Computed values

Al2Ga4NP3As2 (space group Pm) by DFT-r2SCAN => mean distance from Ga to its nearest neighbour 2.221 Å, mean distance from Al to its nearest neighbour 2.115 Å